Calculated properties

Na2Ta2SeS3 in P3m1, (11-20) surface, 8.5 Å film by r2SCAN meta-GGA (remark: doubtful: it includes the strain energy of another functional's geometry) → surface energy per unit area 1.09 J m⁻²
TiTaC₂ in P4mm, lead dopant on a tantalum site (Pb_Ta) (site 1 of 3), on 1 of 12 sublattice sites by DFT (PBEsol) → ΔE_sub 8.77 eV
Fe₂NiTe₂, vanadium dopant on an iron site in a sheet, on 1 of 8 sublattice sites by r2SCAN meta-GGA (remark: doubtful) → work function φ 4.30 eV
Sc2CoAl4Ge2 in I4/mmm by r2SCAN meta-GGA → lattice constant a 4.013 Å, cell parameter along the c axis 18.77 Å, density 4.416 g/cc, ⟨d_NN⟩ 2.546 Å, shortest interatomic distance 2.382 Å
Zr₃RuZn₂ in P3̄m1, mercury dopant on a zinc site (Hg_Zn), on 1 of 12 sublattice sites by DFT (PBEsol) → ΔE_sub 0.34 eV
KReCl₄F₂ in I4/mmm by r2SCAN meta-GGA → volume per atom 33.3 Å³ per atom
Ti₂HfNb₂C₅ in R3m, tungsten dopant on a niobium site (W_Nb) (site 2 of 2), on 1 of 8 sublattice sites by r2SCAN meta-GGA → DOS within ~0.4 eV of E_F 0.265 states/eV per atom
Sr₇In₃O₂ in P2/m, neutral vacancy on the strontium sublattice (V_Sr) (site 4 of 4), 24-atom simulation cell, with respect to the elemental phases by r2SCAN meta-GGA → formation energy E_f 1.32 eV
gold(I) chloride in I4₁/amd by r2SCAN meta-GGA → lattice constant a 6.910 Å, cell parameter along the c axis 8.624 Å; vs measured: a = 6.743, c = 8.694 Å (tetragonal)
Rh₃Bi₂S₂ in R3̄m by DFT (PBEsol) → DOS within ~0.4 eV of E_F 0.503 states/eV per atom
Ba2CuO3 in Immm, As substituting for O (next to 2 Cu), 1 in 15 by DFT (PBEsol) → ΔE_sub 5.00 eV
Ni₆InSb in P6̄m2, neutral indium antisite on the nickel site (In_Ni) (site 1 of 2), 24-site supercell by r2SCAN meta-GGA → avg. 1NN radial relaxation around the defect (+ outward, − inward) 0.070 Å, max. displacement of host atoms 0.184 Å
Zr₃TiC₂Sn₂ in P3m1, neutral tin antisite on the titanium site (Sn_Ti), 32-site supercell by r2SCAN meta-GGA → DOS within ~0.4 eV of E_F 0.399 states/eV per atom
SrAg₂SeTe in P3m1, (112̄0) face, film thickness 4.5 Å by MS0 → EA 2.90 eV
Ti₅Se₄ in I4/m, (001) face, film thickness 3.4 Å by r2SCAN+SOC → E_vac − E_VBM 3.76 eV
MgBeZn₂Te₄ in P3m1 by r2SCAN meta-GGA → formation energy from the elements -0.61 eV atom⁻¹
Zr₄CSb₂As, (112̄0) slab, roughly 7 Å in thickness, outermost Sb sites occupied by Bi by HSE06 hybrid DFT → calculated band gap 0.00 eV
Tl₃In₂I₅ in C2/m by HISS (remark: doubtful) → hole effective mass (harmonic mean over directions) 0.383 m_e
WCoRh₇ in Fmm2 by r2SCAN meta-GGA → magnetic moment per atom 0.16 μB/atom
Ge₉C in Cm, (010) face, film thickness 7.7 Å by HSE03 → E_vac − E_VBM 4.82 eV
RhCoPt₂ in R3̄m, (112̄0) face, film thickness 9.4 Å by r2SCAN meta-GGA → magnetic moment per atom 1.00 μB/atom
EuIrSn₂ in Cmcm, (001) face, film thickness 11.2 Å by HISS → DOS within ~0.2 eV of E_F 0.391 states/eV per atom, spin polarisation near the Fermi level 9.60 %, maximum local spin moment 6.958 μ_B
ZnCdMnNbO6 in P1 by TM → calculated band gap 0.84 eV
InAlGaNAs₂ in P1 by DFT (PBEsol) → DOS within ~0.4 eV of E_F 0.091 states/eV per atom, excess enthalpy over a mechanical mixture of Cm InAl₂NAs₂ and Cm InGa₂NAs₂ 17.48 meV/atom
Nb₄ZnSi in P4/mcc, neutral zinc antisite on the silicon site (Zn_Si), 24-site supercell by r2SCAN+D3(BJ) → DOS within ~0.4 eV of E_F 0.647 states/eV per atom
Au₃Cu in Pmmn, (001) face, film thickness 9.8 Å by r2SCAN meta-GGA → work function φ 5.04 eV
In₆N₂PAs₃ in P1, neutral vacancy on the nitrogen sublattice (V_N) (site 2 of 2), 24-atom simulation cell, with respect to the elemental phases by DFT (PBEsol) → formation energy E_f 0.25 eV
IrAl₆Si₂ in P31m, ruthenium dopant on an iridium site (Ru_Ir), on 1 of 6 sublattice sites by PET-OMAD-S (machine-learned potential) → ΔE_sub 0.62 eV
HgCoC₄N₄S₄ in I4̄, boron dopant on a carbon site (B_C), with 25% boron by r2SCAN50 (remark: doubtful: the cell isn't fully relaxed) → calculated widest gap in the density of states around E_F 4.665 eV, calculated gap between the highest occupied and lowest unoccupied levels 4.665 eV, total magnetic moment per cell 4 μ_B, maximum local spin moment 2.726 μ_B
SrRuAlO6 in P312, (11-20) surface, 5.0 Å film by HSEsol → calculated band gap 1.02 eV
CoPd₇ in Fm3̄m by DFT (PBEsol) → DOS within ~0.4 eV of E_F 1.456 states/eV per atom, spin polarisation near the Fermi level -40.28 %, maximum local spin moment 2.194 μ_B
double perovskite Ca₂CoTeO₆, (010) face, film thickness 5.6 Å by DFT (PBEsol) (remark: doubtful) → EA 5.05 eV